According to DFT (PBEsol), the band of the skeletal bend at Al bonded to three F and three O (mixed with the motion of the slab's own bonds; Al-F stretch of F bonded to three Al; 2 modes per cell) on fluorinated α-Al2O3(1-102), with 8.2 terminal F and 8.2 bridging F per nm² (cell covering 1.2 square nanometres) (remark: not checked against measurements; less sure, as it couples to atoms that were held; rough, from few k-points) has an absolute IR intensity A per cell (E ∥ surface, both directions summed) of 380 km/mol. According to r2SCAN+rVV10, the band of the rock of CH2 bonded to C and N (mixed with the rock of CH3 bonded to C; 3 modes per cell) at the reacting site after the step Si-H* + Hf(NEtMe)4 → Si-Hf(NEtMe)3* + HNEtMe on H-terminated Si(100)-(2×1) (one H per dimer atom) (cell covering 1.2 square nanometres) (remark: not checked against measurements; the product may have lower forms) has an infrared band strength per cell for out-of-plane polarisation of 0.2 km/mol. According to DFT (PBEsol), the band of the symmetric Ru-Si stretch of Si bonded to two C and three Ru (mixed with the motion of the slab's own bonds; one mode per cell) at the reacting site after the step SiMe3* → SiMe2* + Me* (earlier: SiMe3(NMe2) dissociates at its bond to NMe2) on clean (0001) surface of ruthenium (cell covering 1.0 square nanometres) (remark: not checked against measurements; the product may have lower forms) has an infrared band strength per cell for out-of-plane polarisation of 1.0 km/mol. At the DFT (PBEsol) level, the band of the O-H stretch of weakly hydrogen-bonded OH bonded to Si (the lower in wavenumber of 2 such; 3 modes per cell) at the reacting site before the step O-SiMe3* + BCl3 → O-BCl2* + SiMe3Cl (earlier: SiMe3(NMe2) binds at O-H and loses NMe2 as HNMe2) on (101) surface of α-cristobalite SiO₂ with 4.9 Q³ silanols/nm² (cell covering 1.6 square nanometres) (remark: not checked against measurements; rough, from few k-points) shows an absolute IR intensity A per cell (E ∥ surface, both directions summed) of 1600 km/mol. At the DFT (PBEsol) level, the band of the antisymmetric C-H stretch of CH3 bonded to C (6 modes per cell) at the reacting site after the step Si-H* + Hf(NEtMe)4 → Si-Hf(NEtMe)3* + HNEtMe on Si0.5Ge0.5(100)-(2×1), with one H on each dimer atom (1.2 nm² cell) (remark: not checked against measurements; one random arrangement of the alloy; the product may have lower forms; rough, from few k-points) shows an absolute IR intensity A per cell (E ∥ surface, both directions summed) of 110 km/mol. According to r2SCAN+rVV10, the band of the O-H stretch of OH bonded to Ga (one mode per cell) at the reacting site after the step O-MoO2Cl* + H2O → O-MoO2(OH)* + HCl (earlier: MoO2Cl2 binds at O-H and loses Cl as HCl) on amorphous InGaZnO4 with 6.9 OH per nm² (1.2 nm² cell) (remark: not checked against measurements; one small patch, and a learned potential made the glass; the product may have lower forms) has an infrared band strength per cell for out-of-plane polarisation of 14 km/mol. According to r2SCAN+rVV10, the band of the in-plane vibration of H bonded to three Mo (mixed with the up-and-down vibration of H bonded to three Mo; 2 modes per cell) at the reacting site after the step OH* → O* + H* (earlier: OH is adsorbed alone) on clean (110) surface of molybdenum (cell covering 1.1 square nanometres) (remark: not checked against measurements; the product may have lower forms) has an infrared band strength per cell for out-of-plane polarisation of 0.2 km/mol. According to DFT (PBEsol), the band of the bend of OH bonded to two Hf (the lower in wavenumber of 2 such; one mode per cell) at the reacting site before the step O-H* + GaEt3 → O-GaEt2* + C2H6 on hydroxylated (-111)-oriented monoclinic HfO₂ surface with 2.3 × 10¹⁴ terminal and 2.3 × 10¹⁴ bridging OH per cm² (cell covering 1.3 square nanometres) (remark: not checked against measurements; rough, from few k-points) has an absolute IR intensity A per cell (E ∥ surface, both directions summed) of 150 km/mol. At the r2SCAN+rVV10 level, the band of the N-H stretch of hydrogen-bonded NH2 bonded to Si (the higher in wavenumber of 2 such; one mode per cell) at the reacting site before the step N-Hf(NH2)(NMe2)2* + NH3 → N-Hf(NH2)2(NMe2)* + HNMe2 (earlier: Hf(NMe2)4 binds at N-H and loses NMe2 as HNMe2, then NH3 replaces the grafted group's NMe2 with NH2, releasing HNMe2) on β-Si₃N₄(0001) with 6.0 NH₂/nm² and 6.0 NH/nm² (cell covering 1.5 square nanometres) (remark: not checked against measurements) shows an infrared band strength per cell for out-of-plane polarisation of 11 km/mol. According to r2SCAN+rVV10, the band of the symmetric N-C stretch of CH3 bonded to N (one mode per cell) at the reacting site after the step SiMe3(NMe2) → SiMe3* + NMe2* on clean (100) surface of copper (cell covering 1.0 square nanometres) (remark: not checked against measurements; the product may have lower forms) has an infrared band strength per cell for out-of-plane polarisation of 12 km/mol.